{"compound": "4H-SiC", "space_group": "P63mc", "system": "Fe on Si's site, 4H polytype, charge -1, spin 5/2, on the hexagonal site of Si, about C3v symmetry, nucleus: C with 3 Si at 1.84 to 1.85 Å and 1 Fe at 2.01 Å, 2.01 Å from the atom with the most spin", "method": "DD-PBE0 on HSE06 geometries", "A_iso(¹³C) [MHz]": 3.94, "axial component b of the carbon-13 hyperfine tensor (A∥ = a + 2b) [MHz]": 2.54, "local spin population from Voronoi analysis [electrons]": 0.146}
{"compound": "cubic diamond (carbon)", "system": "As_C, charge 0, spin 1/2, about C3v symmetry, nucleus: C with 4 C at 1.53 to 1.55 Å, 4.38 Å from the atom with the most spin, mean of 3 alike", "method": "DD-PBE0 on HSE06 geometries", "remark": "the cell is far too small for this state", "A_iso(¹³C) [MHz]": 36.7, "axial component b of the carbon-13 hyperfine tensor (A∥ = a + 2b) [MHz]": 0.34, "local spin population from Voronoi analysis [electrons]": 0.008}